First-principles data

- Ag7MgAl7RuF32 (P1, No. 1): HSE strength of the strongest infrared line in HSE06 1480 km/mol per formula unit, strength per volume of all the infrared lines in HSE06 23.46 km/mol per Å³, share of the strongest infrared line in the strength of all, in HSE06 10 %, highest vibration at Γ, without the longitudinal shift, in HSE06 707 cm⁻¹